a free-standing (100) film of 6 cation layers cut from polar orthorhombic (Pca21) ZrO2, polar axis c, 1×2 cell, bare, doped with 1 La for Zr and 1 F for O per 51 Å² cell, dopants in the outermost cation layer; PBEsol on r2SCAN+rVV10 geometries (remark: the same calculation in r2SCAN+rVV10 missed its lab check; the doped film is only metastable); segregation energy from the film's middle (negative if favorable): -1.898 eV per La